DFT results

Crystal & Symmetry & Functional & Remark & Result \\
\hline
Pd3Sc2Sn & P-3m1 & r²SCAN & - & D(EF) with spin-orbit interaction 0.48 per eV per atom \\
Tl3Ce3FeSe8 & R-3m & r2SCAN+rVV10 & - & Ce spin moment magnitude (with SOC) 0.73 μ_B; Fe spin moment magnitude (with SOC) 3.84 μ_B \\
Ca2Cu2Sn & C2/c & r²SCAN & - & Cu–Cu nearest-neighbor distance 2.45 Å; minimum copper–tin bond distance d_min 2.72 Å; minimum calcium–copper bond distance d_min 3.06 Å \\
CsRbK2Sb2O5 & Cm & r2SCAN shifted to the HSE06 gap & - & energy at which direct absorption first reaches 1 per micrometre 4.00 eV; calculated absorption edge offset above Eg 0.05 eV; energy at which direct absorption first reaches 10 per micrometre 4.23 eV; direct-transition absorption coefficient α(589 nm) 0.00 per μm; ideal solar cell efficiency for a 0.5 μm thick absorber with direct absorption only 0.0 % \\
Cu3STe3V & R3m & r2SCAN shifted to the HSE06 gap & - & zero-frequency electronic refractive index 3.18; clamped-ion dielectric permittivity ε(∞) 10.1; real refractive index (589 nm) 4.17; birefringence in the long-wavelength limit 0.168; birefringence value (Δn) at λ = 589 nm 0.140; energy at which direct absorption first reaches 1 per micrometre 1.69 eV \\
BaPtSr & P3m1 & r2SCAN+rVV10 & - & interband contribution to ε2 at 3 eV 5.3; interband contribution to ε2 at 5 eV 5.4 \\
HfNiPdRh & Pmmm & r²SCAN & - & relative change in magnetic moment per unit volumetric strain, (dM/M)/(dV/V) 1.68; hydrostatic bulk modulus 206 GPa \\
CrGaO6W & P42nm & r2SCAN+U & - & bulk modulus B0 230 GPa \\
NaAgRuCl6 & P-31c & r²SCAN & - & magnetization M 0.00 μB/atom \\
S4SbY6 & Cmcm & r²SCAN & - & optical reflectivity R at 450 nm 29 %; optical reflectivity R at 550 nm 45 %; optical reflectivity R at 633 nm 51 %; optical reflectivity R at 650 nm 53 % \\
Cu2NiO2 & C2/c & r2SCAN+U & - & minimum copper–oxygen bond distance d_min 1.84 Å; minimum nickel–oxygen bond distance d_min 1.95 Å \\
Cu3Ti8Zn & P4/mmm & r²SCAN & metallic, and in good metals electrons carry most of the heat & K/G 2.15; longitudinal sound velocity vL 6.09 km/s; shear-wave speed cs 3.26 km/s; average acoustic velocity 3.64 km/s; ΘD 436 K; minimal lattice thermal conductivity (k_min) 1.1 W/m·K \\
CaPd2Ge2 & P4/nmm & r²SCAN & - & interband contribution to ε2 at 0.5 eV 43; interband contribution to ε2 at 0.75 eV 61; interband contribution to ε2 at 1 eV 42; interband contribution to ε2 at 1.25 eV 30; interband contribution to ε2 at 1.5 eV 18; interband contribution to ε2 at 2 eV 9.9 \\
AlGe2La & Cmcm & r²SCAN & - & zz component of the La electric-field-gradient tensor in its principal axis system 6.26 ×10²¹ V/m²; (Vxx − Vyy)/Vzz at the La site 0.54; La NQCC (absolute value) 31.2 MHz; highest La NQR frequency 6.48 MHz; zz component of the Al electric-field-gradient tensor in its principal axis system -0.81 ×10²¹ V/m²; (Vxx − Vyy)/Vzz at the Al site 0.05 \\
C4H4N4Cl2 & P21/c & r2SCAN+rVV10 & - & energy separation ΔE to the next valence band 0.00 eV \\
Mg4IrPt3 & P4/mmm & r²SCAN & elastically unstable & stiffness coefficient c11 119 GPa; stiffness coefficient c12 177 GPa; stiffness coefficient c13 117 GPa; stiffness coefficient c33 207 GPa; stiffness coefficient c44 90.0 GPa; stiffness coefficient c66 95.4 GPa \\
Au6InO8Cl & Fm-3m & HSE06 & - & calculated fundamental gap including spin–orbit effects 0.10 eV; calculated direct band gap with SOC 0.10 eV \\
Ac(SO4)F & C2/m & r2SCAN+SOC & - & spin splitting of the valence band 0.00 meV; k-linear spin-splitting coefficient of the valence band 0.00 eV Å; SOC-induced conduction-band spin splitting 0.00 meV; coefficient α of the linear-in-k spin splitting in the conduction band 0.00 eV Å \\
Al4Pt2Rh & R-3m & r²SCAN & - & bulk modulus B0 178 GPa \\
La3Pd4Zn4 & Immm & r²SCAN & - & minimum palladium–zinc bond distance d_min 2.60 Å; minimum lanthanum–palladium bond distance d_min 3.05 Å \\
Na6Sn2Zn & C2/m & r²SCAN & - & stiffness coefficient c46 -4.4 GPa \\
Co3Ir12Rh & P4/mmm & r²SCAN & - & max. atomic-sphere spin moment ms 2.05 μ_B \\
C3In3Ta2V4 & C2/c & r²SCAN & - & 5p-projected electron count per In site in the occupied bands 2.3; occupied In 5p band center relative to the Fermi level -3.71 eV; 2p-projected electron count per C site in the occupied bands 3.3; occupied C 2p band center relative to the Fermi level -4.79 eV \\
C18H14OS2 & P-1 & r2SCAN+rVV10 shifted to the HSE06 gap & - & energy at which direct absorption first reaches 1 per micrometre 3.27 eV; calculated absorption edge offset above Eg 0.04 eV; energy at which direct absorption first reaches 10 per micrometre 3.27 eV; direct-transition absorption coefficient α(589 nm) 0.00 per μm; ideal solar cell efficiency for a 0.5 μm thick absorber with direct absorption only 2.0 % \\
Au6SnY & C2/m & r²SCAN & - & cell volume per atom 19.3 Å^3/atom \\
CoPd7 & I4/mmm & r²SCAN & - & magnetic polarization J 0.44 T; spin polarization P at the Fermi energy -51 % \\
CrCs2O4Rb & C2 & r2SCAN+U & - & formation energy -1.94 eV/atom \\
TaPd2Pt5 & I4/mmm & r²SCAN & - & 5d-projected electron count per Ta site in the occupied bands 3.7; occupied Ta 5d band center relative to the Fermi level -4.22 eV; 4d-projected electron count per Pd site in the occupied bands 9.3; occupied Pd 4d band center relative to the Fermi level -2.56 eV; 5d-projected electron count per Pt site in the occupied bands 8.9; occupied Pt 5d band center relative to the Fermi level -3.70 eV \\
Ca2F7In & P21/c & r²SCAN & - & cell volume per atom 12.4 Å^3/atom \\
Tm5Mg24 & I-43m & r²SCAN & - & average partial charge on thulium by Bader partitioning 0.83 e \\
C12H14Br2N2O4Zn & P-1 & r2SCAN+rVV10 & - & zz component of the Zn electric-field-gradient tensor in its principal axis system 1.96 ×10²¹ V/m²; (Vxx − Vyy)/Vzz at the Zn site 0.84; Zn NQCC (absolute value) 5.80 MHz; highest Zn NQR frequency 1.57 MHz \\
Y6MgNi2 & Immm & r²SCAN & - & interband contribution to ε2 at 3 eV 11; interband contribution to ε2 at 5 eV 4.3 \\